1. SnNiO3 (R3c): r2SCAN+U shifted to the HSE06 gap long-wavelength limit of the optical refractive index n_∞ 2.03, high-frequency dielectric constant ε_∞ 4.14, optical constant n at 589 nm 2.09, long-wavelength Δn 0.027, birefringence at a wavelength of 589 nm 0.029, Abbe number 26
2. MnCuNa2O4 (P2/m): r2SCAN+U mean atomic volume 10.9 Å³/atom
3. Co6FeZr2 (C2/m): DFT-r2SCAN average Bader charge of Zr 1.53 e, average Bader charge of Fe -0.18 e, average Bader charge of Co -0.48 e
4. GaZn2PdMg (Cmcm): DFT-r2SCAN ε_2 at 3 eV excluding the intraband (Drude) term 11, ε_2 at 5 eV excluding the intraband (Drude) term 4.9
5. HfUBaS6 (P-31c): r2SCAN+rVV10 density of states effective mass for electrons 22 m_0, effective density of states for electrons at room temperature 2.6e+21 per cm³, energy offset of the second conduction band from the first 0.00 eV, effective mass of holes 1.6 m_0, density of states effective mass of holes 2.0 m_0, effective density of states in the valence band at room temperature 7.2e+19 per cm³
6. PdRhCa2N (P4/mmm): DFT-r2SCAN (remark: metallic, and in good metals electrons carry most of the heat) B/G 2.48, v_l 4.96 km/s, shear wave velocity 2.54 km/s, v_m 2.84 km/s, T_Debye 320 K, κ_ph,min 0.80 W m-1 K-1
7. WScN3 (P21/m): DFT-r2SCAN principal EFG component V_zz at the Sc site 2.64 ×10²¹ V/m², EFG asymmetry parameter η at the Sc site 0.48, size of the Sc NMR quadrupolar coupling C_Q 14.1 MHz, highest-frequency Sc NQR line 2.94 MHz, principal EFG component V_zz at the W site -12.4 ×10²¹ V/m², EFG asymmetry parameter η at the W site 0.39
8. Al2GaScS6 (C2/c): DFT-r2SCAN elastic constant C46 8.9 GPa
9. MoBr2Cl2 (C2/m): r2SCAN+U+rVV10 conduction-band effective mass 3.30 m_0
10. Tl2PbZrTe4 (C2/c): r2SCAN+rVV10 formation energy per atom -0.67 eV per atom
11. BaSbF (P21/m): r2SCAN+rVV10 ε_2 at 3 eV excluding the intraband (Drude) term 3.3, ε_2 at 5 eV excluding the intraband (Drude) term 4.6
12. PtZr3 (Pm-3n): DFT-r2SCAN PDOS(E_F) of zirconium 4d orbitals per eV per atom of Zr 1.28, PDOS(E_F) of platinum 5d orbitals per eV per atom of Pt 0.25
13. Cr3Mn (P4/mmm): DFT-r2SCAN ε_2 at 3 eV excluding the intraband (Drude) term 18, ε_2 at 5 eV excluding the intraband (Drude) term 11
14. Al2BaSi2 (Pnma): DFT-HSE06 calculated E_gap 0.00 eV
15. half-Heusler TaCoSn (F-43m): DFT-r2SCAN pressure coefficient of the band gap dE_g/dP 4.4 meV/GPa, calculated dE_g/d ln V -0.79 eV, calculated volume deformation potential of the minimum direct band gap -0.92 eV, hydrostatic bulk modulus 180 GPa
16. Ti4V2In5 (P2/m): DFT-r2SCAN per-atom electron population of the occupied Ti(3d) states 2.9, occupied Ti 3d band center relative to the Fermi level -1.38 eV, per-atom electron population of the occupied V(3d) states 4.1, occupied V 3d band center relative to the Fermi level -1.59 eV, per-atom electron population of the occupied In(5s) states 1.1, occupied In 5s band center relative to the Fermi level -5.96 eV